DFT results

Within r2SCAN, PtTe2 (P-3m1) is found to have a temperature coefficient of resistance (TCR) at room temperature of 0.35 % per K, an electrical resistivity at 77 K of 6.4 μΩ-cm, a lowest 8 nm nanowire resistivity among the three axes at room temperature of 63 μΩ-cm, a 300 K current-weighted mean free path of conduction electrons of 8.4 nm, a Drude momentum relaxation time at room temperature of 12 fs and a κel at room temperature from the Wiedemann–Franz relation of 22 W m⁻¹ K⁻¹.